Within harmonic transition-state theory on optB88-vdW//rev-vdW-DF2, the Mo(110) surface reaction cyclo[CH₂CH₂CH₂CHCHCH]* → 1,3-cyclohexadiene* + H* (chd: 1,3-cyclohexadiene) (remark: the same calculation in rev-vdW-DF2 missed its lab check on barriers) is found to have a base-10 logarithm of the forward reaction rate constant in s⁻¹ at 200 °C of 10.1, a base-10 logarithm of the forward reaction rate constant in s⁻¹ at 300 °C of 10.6, a base-10 logarithm of the forward reaction rate constant in s⁻¹ at 400 °C of 11.0 and a base-10 logarithm of the per-site reverse rate constant in s⁻¹ at 300 °C and unit coverages of 6.1.

the Langmuir–Hinshelwood step CoCl₂(a) + Al(a) → AlCl(a) + CoCl(a) on the Al/Co-terminated (110) face of CoAl was studied in harmonic transition-state theory on r²SCAN+rVV10//rev-vdW-DF2 (remark: the same calculation in rev-vdW-DF2 missed its lab check on barriers; the energy of spin polarization is rev-vdW-DF2's; the saddle is only one stage's, and another may be higher; a lower minimum lies just before the saddle; DFT didn't follow the whole path; the slab's lower magnetic state isn't used), where its log10 of the forward rate coefficient in s⁻¹ per surface site at 200 °C, for unit coverages of the reactants equals 11.6, its log10 of the forward rate coefficient in s⁻¹ per surface site at 300 °C, for unit coverages of the reactants equals 11.8 and its log10 of the forward rate coefficient in s⁻¹ per surface site at 400 °C, for unit coverages of the reactants equals 12.0.

Within harmonic transition-state theory on rev-vdW-DF2, HBr* + O* → OH* + Br* on the silicon-terminated (112) surface of tetragonal MoSi₂ (remark: this method missed its lab check on barriers; the surface itself rearranges) is found to have a log10 of the forward rate coefficient in s⁻¹ per surface site at 200 °C, for unit coverages of the reactants of 12.4, a log10 of the forward rate coefficient in s⁻¹ per surface site at 300 °C, for unit coverages of the reactants of 12.3, a log10 of the forward rate coefficient in s⁻¹ per surface site at 400 °C, for unit coverages of the reactants of 12.2 and a base-10 logarithm of the per-site reverse rate constant in s⁻¹ at 300 °C and unit coverages of -1.6.

c-[CCH(O)CH₂CH₂CCHCH₂CH]* + O* → c-[CCH(O)CH₂CH₂CCHCHCH]* + OH* on Rh(211) was studied in harmonic transition-state theory on optB88-vdW//rev-vdW-DF2 (remark: the same calculation in rev-vdW-DF2 missed its lab check on barriers), where its log10 of the forward rate coefficient in s⁻¹ per surface site at 200 °C, for unit coverages of the reactants equals -1.3, its log10 of the forward rate coefficient in s⁻¹ per surface site at 300 °C, for unit coverages of the reactants equals 1.2, its log10 of the forward rate coefficient in s⁻¹ per surface site at 400 °C, for unit coverages of the reactants equals 3.0 and its base-10 logarithm of the per-site reverse rate constant in s⁻¹ at 300 °C and unit coverages equals -5.5.

Al(N(CH₃)₂)F₂* → Al(N(CH₃)₂)F* + F* on the Al/Ir-terminated IrAl(110) surface was studied in harmonic transition-state theory on optB88-vdW//rev-vdW-DF2 (remark: the same calculation in rev-vdW-DF2 missed its lab check on barriers), where its base-10 logarithm of the forward reaction rate constant in s⁻¹ at 200 °C equals 3.6, its base-10 logarithm of the forward reaction rate constant in s⁻¹ at 300 °C equals 5.3, its base-10 logarithm of the forward reaction rate constant in s⁻¹ at 400 °C equals 6.5, its base-10 logarithm of the per-site reverse rate constant in s⁻¹ at 300 °C and unit coverages equals 10.8 and its log10 γ at 300 °C, γ = reaction probability per gas-surface collision equals 0.0.

the surface reaction cyclo[C(CH₃)CH₂CH₂CH₂CH](ads) → cyclo[C(CH₃)CH₂CH₂CHCH](ads) + H(ads) on Ir(111) was studied in harmonic transition-state theory on r²SCAN+rVV10//rev-vdW-DF2 (remark: the same calculation in rev-vdW-DF2 missed its lab check on barriers), where its base-10 logarithm of the forward reaction rate constant in s⁻¹ at 200 °C equals 9.8, its base-10 logarithm of the forward reaction rate constant in s⁻¹ at 300 °C equals 10.4, its base-10 logarithm of the forward reaction rate constant in s⁻¹ at 400 °C equals 10.9, its base-10 logarithm of the per-site reverse rate constant in s⁻¹ at 300 °C and unit coverages equals 5.3 and its log10 γ at 300 °C, γ = reaction probability per gas-surface collision equals 0.0.

Within harmonic transition-state theory on RPBE//rev-vdW-DF2, the fragmentation of surface-bound SiH₂CH₃ into surface-bound CH₃ and SiH₂ on the Si-terminated (021) plane of C49-type TiSi₂ (a shortest, b longest) is found to have a base-10 logarithm of the forward reaction rate constant in s⁻¹ at 200 °C of -2.4, a base-10 logarithm of the forward reaction rate constant in s⁻¹ at 300 °C of 0.2, a base-10 logarithm of the forward reaction rate constant in s⁻¹ at 400 °C of 2.1 and a base-10 logarithm of the per-site reverse rate constant in s⁻¹ at 300 °C and unit coverages of 2.2.

Within harmonic transition-state theory on RPBE//rev-vdW-DF2, *RhCl(PF₃)₂ + *AlCl₂ → *Rh(PF₃)₂ + *AlCl₃ on the mixed Al/Rh-terminated RhAl(110) surface (remark: a lower minimum lies just before the saddle) is found to have a log10 of the forward rate coefficient in s⁻¹ per surface site at 200 °C, for unit coverages of the reactants of 11.4, a log10 of the forward rate coefficient in s⁻¹ per surface site at 300 °C, for unit coverages of the reactants of 11.5 and a log10 of the forward rate coefficient in s⁻¹ per surface site at 400 °C, for unit coverages of the reactants of 11.6.

Within harmonic transition-state theory on RPBE//rev-vdW-DF2, the surface reaction CoCl₂_ads → CoCl_ads + Cl_ads on CoSi₂(110), Co/Si termination (remark: it probably has a faster way to split) is found to have a base-10 logarithm of the forward reaction rate constant in s⁻¹ at 200 °C of 10.1, a base-10 logarithm of the forward reaction rate constant in s⁻¹ at 300 °C of 10.7, a base-10 logarithm of the forward reaction rate constant in s⁻¹ at 400 °C of 11.2, a base-10 logarithm of the per-site reverse rate constant in s⁻¹ at 300 °C and unit coverages of 3.5 and a log10 γ at 300 °C, γ = reaction probability per gas-surface collision of 0.0.

the reaction Al(CH3CH(CH2)CH3)(Cp)* → Al(CH3CH(CH2)CH3)* + (Cp)* on Al-terminated θ-CuAl2(001) was studied in harmonic transition-state theory on r²SCAN+rVV10//rev-vdW-DF2 (remark: the same calculation in rev-vdW-DF2 missed its lab check on barriers; a bond is so stretched that an adsorbate may be little more than its pieces; the path may not begin at the reactant's pose; no saddle was found on the path), where its base-10 logarithm of the forward reaction rate constant in s⁻¹ at 200 °C equals 12.8, its base-10 logarithm of the forward reaction rate constant in s⁻¹ at 300 °C equals 12.9 and its base-10 logarithm of the forward reaction rate constant in s⁻¹ at 400 °C equals 13.0.

dissociation of adsorbed CNH₂ into CNH* and H* on Al-terminated RuAl(100) was studied in harmonic transition-state theory on rev-vdW-DF2 (remark: this method missed its lab check on barriers), where its base-10 logarithm of the forward reaction rate constant in s⁻¹ at 200 °C equals 5.7, its base-10 logarithm of the forward reaction rate constant in s⁻¹ at 300 °C equals 7.0, its base-10 logarithm of the forward reaction rate constant in s⁻¹ at 400 °C equals 7.9 and its base-10 logarithm of the per-site reverse rate constant in s⁻¹ at 300 °C and unit coverages equals 2.1.

the reaction Ru(cyclo[CH2CHCHCHCHCH])(C6H6)* → Ru(C6H6)* + cyclo[CH2CHCHCHCHCH]* on Ru/Si-terminated CsCl-type RuSi(110) was studied in harmonic transition-state theory on rev-vdW-DF2 (remark: this method missed its lab check on barriers), where its base-10 logarithm of the forward reaction rate constant in s⁻¹ at 200 °C equals 3.4, its base-10 logarithm of the forward reaction rate constant in s⁻¹ at 300 °C equals 5.4, its base-10 logarithm of the forward reaction rate constant in s⁻¹ at 400 °C equals 6.7 and its base-10 logarithm of the per-site reverse rate constant in s⁻¹ at 300 °C and unit coverages equals -6.1.

the surface reaction cyclo[CCHCH₂CH(O)CHCH](ads) → cyclo[CCHCHCH(O)CHCH](ads) + H(ads) on Ru(101̄5) was studied in harmonic transition-state theory on optB88-vdW//rev-vdW-DF2 (remark: the same calculation in rev-vdW-DF2 missed its lab check on barriers), where its base-10 logarithm of the forward reaction rate constant in s⁻¹ at 200 °C equals 8.5, its base-10 logarithm of the forward reaction rate constant in s⁻¹ at 300 °C equals 9.3, its base-10 logarithm of the forward reaction rate constant in s⁻¹ at 400 °C equals 9.9 and its base-10 logarithm of the per-site reverse rate constant in s⁻¹ at 300 °C and unit coverages equals 3.3.

CH₂CNH_ad → CH₂CN_ad + H_ad on IrSi (011) (Si-terminated, axes b < a < c) was studied in harmonic transition-state theory on RPBE//rev-vdW-DF2, where its base-10 logarithm of the forward reaction rate constant in s⁻¹ at 200 °C equals -3.2, its base-10 logarithm of the forward reaction rate constant in s⁻¹ at 300 °C equals -0.3, its base-10 logarithm of the forward reaction rate constant in s⁻¹ at 400 °C equals 1.7, its base-10 logarithm of the per-site reverse rate constant in s⁻¹ at 300 °C and unit coverages equals -0.2 and its log10 γ at 300 °C, γ = reaction probability per gas-surface collision equals -5.6.

Within harmonic transition-state theory on r²SCAN+rVV10//rev-vdW-DF2, the reaction MoH* → Mo* + H* on Mo/N-terminated β-Mo2N(001) (remark: the same calculation in rev-vdW-DF2 missed its lab check on barriers) is found to have a base-10 logarithm of the forward reaction rate constant in s⁻¹ at 200 °C of 9.4, a base-10 logarithm of the forward reaction rate constant in s⁻¹ at 300 °C of 10.1, a base-10 logarithm of the forward reaction rate constant in s⁻¹ at 400 °C of 10.6 and a base-10 logarithm of the per-site reverse rate constant in s⁻¹ at 300 °C and unit coverages of 12.0.

Within harmonic transition-state theory on RPBE//rev-vdW-DF2, the reaction Me-amd* → CH3CNCH3* + CH3N* on Ni/Si-terminated NiSi(111) (Me-amd: N,N'-dimethylacetamidinate) is found to have a base-10 logarithm of the forward reaction rate constant in s⁻¹ at 200 °C of 6.8, a base-10 logarithm of the forward reaction rate constant in s⁻¹ at 300 °C of 7.8, a base-10 logarithm of the forward reaction rate constant in s⁻¹ at 400 °C of 8.6 and a base-10 logarithm of the per-site reverse rate constant in s⁻¹ at 300 °C and unit coverages of 2.0.